First-principles data

Task: estimate the r2SCAN+rVV10//rev-vdW-DF2 result for the reaction CHCHCCH2O* + O* → CCHCCH2O* + OH* on Ru(10-11) (remark: the same calculation in rev-vdW-DF2 missed its lab check).
Answer: energy barrier measured from the isolated adsorbed reactants 1.39 eV